DFT results

Crystal	Space group	Method	Remark	Result
CsRbH2	R3m	DFT-r2SCAN	-	formation energy -0.25 eV per atom
CaK2I2Br2	Cm, #8	optB86b-vdW	doubtful: it includes the strain energy of another functional's geometry	energy of mixing from K2CaBr4 and K2CaI4 in the C2/m structure 4.080 meV/atom